DFT results

trigonal Mg2Al2S3Te2 (space group P-3m1) by rev-vdW-DF2 => hole mass (harmonic mean over directions) 0.343 m_e, shear modulus (Hill average) 21.13 GPa, Young's modulus (Hill average) 52.97 GPa, elastic constant C11 87.35 GPa, elastic constant C12 29.10 GPa
monoclinic ordered In0.6Ga0.4As (space group C2) by r2SCAN => lattice constant a 13.21 Å, lattice constant b 5.934 Å, lattice constant c 9.350 Å, density 5.474 g/cm³, mean distance to the nearest neighbour 2.514 Å, β of the conventional cell 134.7 °
chalcopyrite silver aluminum sulfide by PBEsol => density 3.995 g/cm³, mean distance to the nearest neighbour 2.324 Å, lattice constant a 5.627 Å, lattice constant c 10.45 Å, shortest distance from Ag to another atom 2.509 Å [measured: density 3.94 g/cm³ (chalcopyrite), a = 5.707, c = 10.28 Å (chalcopyrite, 298 K)]
tetragonal Fe13Ir3 (space group P4/mmm) by r2SCAN => net moment 2.4 μB per atom
Mg6MnAs2 (space group P-62c) by MACE-MPA-0 (machine-learned potential) (remark: not the ground state) => transverse speed of sound in a polycrystal 2.333 km/s, elastic Debye temperature 286.6 K
NaHg2GaO4 (space group I-42m) by r2SCAN => volume 15 Å³ per atom
CdCu3O4 (space group R-3m) by PBEsol => volume 10 Å³ per atom
MgCd3SeTe3 (space group Amm2) by HSE06 => volume 33 Å³ per atom
orthorhombic CaCuO2 (space group Cmmm), +1.5% biaxial strain in the (010) plane by r2SCAN => lattice constant a 5.473 Å, lattice constant b 10.96 Å, lattice constant c 3.196 Å, density 4.700 g/cm³, mean distance to the nearest neighbour 2.070 Å, shortest distance from O to its first shell of neighbours 1.938 Å
monoclinic SnPbCd6Se6Te2 (space group Pm) by MACE-MPA-0 (machine-learned potential) => energy of formation -0.4 eV per atom
Rh8Co (space group I4/mmm), at 4 GPa by PBEsol (remark: doubtful: two programs disagree under PBEsol) => net moment 0.1 μB per atom
tetragonal TlLiHgTe2 (space group I-4m2) by r2SCAN (remark: doubtful) => mean electron mass 0.49 electron masses
Si4Ge3Sn (space group Pmm2), +4.5% biaxial strain in the (010) plane by GFN1-xTB (tight binding) => volume 26 Å³ per atom
orthorhombic HfTa2Co3Zn6 (space group Cmm2) by PBEsol => bulk modulus 148 GPa
rhombohedral Ni2CoGaO6 (space group R3), +1% biaxial strain in the (0001) plane by PBEsol => largest spin moment on one atom 1.095 μB, energy relative to the unstrained cell 2.020 meV/atom, mean in-plane stress, positive in tension 3.849 GPa
trigonal dicobalt carbide (Co2C) (space group P-31m), on the lattice of Co2N by r2SCAN => mean distance to the nearest neighbour 1.879 Å, mean distance from the C site to its 6 nearest neighbours 1.886 Å
monoclinic AgCu3 (space group C2/m), +2.4% biaxial strain in the (001) plane, other dimensions held by SCAN => density of states within about 0.2 eV of the Fermi level 0.298 states/eV per atom, mean Fermi velocity 10.35 10⁵ m/s
PdS6Br2 (space group P-1), -0.5% uniaxial strain along [001] by HSE06 => calculated band gap 2.0 eV
Sc2Ga3 (space group Immm), +0.5% biaxial strain in the (100) plane by PBEsol => density of states within about 0.2 eV of the Fermi level 0.739 states/eV per atom
monoclinic HfZr2PdNi3Sb4 (space group Pm), -1.6% biaxial strain in the (001) plane by r2SCAN => lattice constant a 6.690 Å, lattice constant b 4.127 Å, lattice constant c 7.576 Å, density 8.982 g/cm³, mean distance to the nearest neighbour 2.590 Å, shortest distance from Hf to its first shell of neighbours 2.758 Å
triclinic C5H6N2O5 (space group P-1), at 6 GPa by evGW0@r2SCAN => calculated smallest direct gap 5.015 eV
trigonal BaSr2Ti3O9 (space group P-3m1), +0.8% biaxial strain in the (0001) plane by rigid-ion Morse (force field) => volume 12 Å³ per atom
tetragonal Ta4RhFe3 (space group P4/mmm), +1.5% shear strain between [100] and [001] by r2SCAN => density of states within about 0.2 eV of the Fermi level 0.788 states/eV per atom, spin polarisation near the Fermi level 37.83 %, largest spin moment on one atom 1.919 μB, energy relative to the unstrained cell 0.771 meV/atom, shear stress 1.061 GPa
tetragonal ordered TiIn0.8Ga0.2 (space group P4/mmm) by PET-OMat-S (machine-learned potential) => elastic constant C44 76.28 GPa, Poisson's ratio (Hill average) 0.268, longitudinal speed of sound in a polycrystal 4.894 km/s, transverse speed of sound in a polycrystal 2.756 km/s, elastic Debye temperature 344.8 K
AgCuO (space group P21/m) by r2SCAN => density 6.840 g/cm³, mean distance to the nearest neighbour 1.916 Å, lattice constant a 4.774 Å, lattice constant b 6.076 Å, lattice constant c 6.423 Å, β of the conventional cell 102.4 °
orthorhombic SiPtGe (space group Pnma) by PET-OMat-S (machine-learned potential) (remark: doubtful: it relaxed to a cell whose proportions differ from the given one's by over 8%) => lowest optical phonon at the zone centre (negative if imaginary) 27.75 cm⁻¹
Fe5Si7 (space group I4mm), -2% biaxial strain in the (001) plane by PBEsol => density of states within about 0.4 eV of the Fermi level 0.805 states/eV per atom, spin polarisation near the Fermi level -21.20 %, largest spin moment on one atom 0.481 μB, mean in-plane stress, positive in tension -6.288 GPa
tetragonal CuGa4AlTe8 (space group P-42m), -1.5% uniaxial strain along [001] by rVV10 => calculated smallest direct gap 0.222 eV
K2YBiS4 (space group P2/m) by PBEsol (remark: doubtful) => hole mass (harmonic mean over directions) 0.865 m_e
IrCu2Al4 (space group Cmmm) by HSEsol (remark: doubtful: the k-mesh, or the interpolation on it, may be too coarse) => shear modulus (Hill average) 94.96 GPa, Young's modulus (Hill average) 235.5 GPa
triclinic HgGaCl4 (space group P-1) by HSE06+D3 => calculated smallest direct gap 4.128 eV
orthorhombic KNi2Sb2P2 (space group Immm) by LAK => density of states within about 0.2 eV of the Fermi level 0.400 states/eV per atom